Computed values

We ran r²SCAN+rVV10 shifted to the HSE06 gap on C14H12CdO7 (Ima2) and found that its n(0) is 1.78, its clamped-ion dielectric permittivity ε(∞) is 3.15, its refractive index at 589 nm is 1.83, its birefringence in the long-wavelength limit is 0.362, its birefringence Δn at 589 nm is 0.427 and its Abbe number V_d is 19.
When α-AlNa3H6 is calculated with r²SCAN shifted to the HSE06 gap, the n(0) is 1.73, the clamped-ion dielectric permittivity ε(∞) is 3.00, the refractive index at 589 nm is 1.78, the birefringence in the long-wavelength limit is 0.003, the birefringence Δn at 589 nm is 0.003 and the Abbe number V_d is 24.
When Ba2MnO6H6 (P21/c) is calculated with r²SCAN+U shifted to the HSE06 gap, the n(0) is 1.72, the clamped-ion dielectric permittivity ε(∞) is 2.97, the refractive index at 589 nm is 1.74, the birefringence in the long-wavelength limit is 0.008, the birefringence Δn at 589 nm is 0.009 and the Abbe number V_d is 48.
When Al2CoTeO8 (Cmmm) is calculated with r²SCAN+U shifted to the HSE06 gap, the n(0) is 2.28, the clamped-ion dielectric permittivity ε(∞) is 5.21, the refractive index at 589 nm is 2.69, the birefringence in the long-wavelength limit is 0.496, the birefringence Δn at 589 nm is 1.231 and the direct-transition absorption onset at α = 1 × 10⁴ cm⁻¹ is 2.35 eV.
We ran r²SCAN shifted to the HSE06 gap on BiKGeO4 (P21/m) and found that its n(0) is 1.84, its clamped-ion dielectric permittivity ε(∞) is 3.37, its refractive index at 589 nm is 1.88, its birefringence in the long-wavelength limit is 0.054, its birefringence Δn at 589 nm is 0.062 and its Abbe number V_d is 26.
When PuAgCs2Br6 (Fm-3m) is calculated with r²SCAN+rVV10 shifted to the HSE06 gap, the n(0) is 1.79, the clamped-ion dielectric permittivity ε(∞) is 3.20, the refractive index at 589 nm is 1.82, the Abbe number V_d is 33, the direct-transition absorption onset at α = 1 × 10⁴ cm⁻¹ is 3.42 eV and the calculated absorption onset energy minus bandgap is 0.32 eV.
When RbSb2O8P (C2/c) is calculated with r²SCAN shifted to the HSE06 gap, the n(0) is 1.73, the clamped-ion dielectric permittivity ε(∞) is 2.98, the refractive index at 589 nm is 1.75, the birefringence in the long-wavelength limit is 0.016, the birefringence Δn at 589 nm is 0.018 and the Abbe number V_d is 48.
We ran r²SCAN shifted to the HSE06 gap on La6Sb4O12Se3 (Fd-3m) and found that its n(0) is 2.48, its clamped-ion dielectric permittivity ε(∞) is 6.17, its refractive index at 589 nm is 2.79, its direct-transition absorption onset at α = 1 × 10⁴ cm⁻¹ is 1.95 eV, its calculated absorption onset energy minus bandgap is 0.19 eV and its direct-transition absorption onset at α = 10 × 10⁴ cm⁻¹ is 2.83 eV.